Computed values

formula & space group & case & method & remark & result \\
\hline
Sr$_{2}$CuMnO$_{3}$S (102) & P4/nmm, tetragonal & top layer O, then Mn (out of SrMnO), SrO (out of SrMnO) and Cu & DFT (r2SCAN) & - & work function Φ 3.38 eV \\
CdZn$_{4}$Te$_{4}$Se (010) & Imm2, orthorhombic & top layer Zn, then Te, Te, Zn and CdSe & r²SCAN+rVV10 & - & displacement of surface zinc atoms away from the middle of the slab -0.58 Å \\
SnB$_{2}$S$_{4}$ (110) & P2$_{1}$/c, monoclinic & top layer SnB, then SnS & DFT (r2SCAN) & - & surface energy per unit area 0.21 J/m^2 \\
indium telluride chloride (110) & P2$_{1}$/c, monoclinic & top layer Cl, then TeCl, from the bulk band edges & hybrid DFT (HSE06) & - & E$_{vac}$ − E$_{CBM}$ 4.46 eV \\
corundum (alumina) & - & substitutional C on the Al site complexed with substitutional Mg on the Al site (CAl–MgAl) & hybrid DFT (HSE06) & C_Al–Mg_Al(-5) has rearranged away from the named sites; the host may rearrange around C_Al–Mg_Al(-5); some electrons of C_Al–Mg_Al(-5) may be the host's own; C_Al–Mg_Al(-5) may not be converged; C_Al–Mg_Al(-6) can rearrange into a lower defect; C_Al–Mg_Al(-6) has rearranged away from the named sites; the host may rearrange around C_Al–Mg_Al(-6); some electrons of C_Al–Mg_Al(-6) may be the host's own; C_Al–Mg_Al(-6) may not be converged & transition level ε(6-/5-) measured from the VBM 7.89 eV; transition level ε(6-/5-) measured down from the CBM 0.22 eV \\
TaHSe2 & R3m & - & r²SCAN+rVV10 & - & closest Ta–H contact distance 1.98 Å; closest H–Se contact distance 2.63 Å; closest Ta–Se contact distance 2.63 Å \\
Pr$_{6}$RuBr$_{10}$ (001) & P$\bar{1}$, triclinic & top layer Br, then Br, Br and Pr, from the bulk band edges & r²SCAN+rVV10 & 4f levels left out & E$_{vac}$ − E$_{CBM}$ 3.69 eV \\
Mg$_{2}$VN$_{3}$ & Cmc2$_{1}$, orthorhombic & substitutional C on the N site ($\mathrm{C_{N}}$), 4a (0, 0.36, 0.13) & r²SCAN with HSE06 band edges & - & PL FWHM (300 K, electron capture, initial charge 0) 0.43 eV \\